Crystal, System, Method, Remark, Result
bixbyite indium oxide, "B dopant on an In site (B_In), C2-symmetric In site, charge +3, 1 unpaired electron, B relaxed off the site, no free-carrier scattering", r²SCAN + T-matrix and Boltzmann transport, this method missed its lab check on dopants that give free carriers; the defect's scattering is probably a little low; leaves out scattering by the defect's spin or reorientation, critical defect concentration for a 10% drop in κL at 300 K 2.2e+19 cm^-3; critical defect concentration for a 50% drop in κL at 300 K 3.9e+20 cm^-3
amorphous oxide of Ga and Zn in the atomic ratio 2:1, "O atom (bonded to 2 Ga and 1 Zn; 3.52 Å from the defect) at an O vacancy holding one H (charge -1; as H on metal; the missing O was bonded to 2 Ga and 1 Zn; nearest metals Ga at 1.6 Å, Zn at 1.8 Å, Ga at 3.1 Å, Zn at 3.4 Å and Ga at 3.5 Å)", DFT (r2SCAN), such values missed their lab check; a learned potential made the glass; metals trap two of the electrons, ¹⁷O quadrupole coupling C_Q (eQV_zz/h) 5.73 MHz; EFG asymmetry parameter η 0.69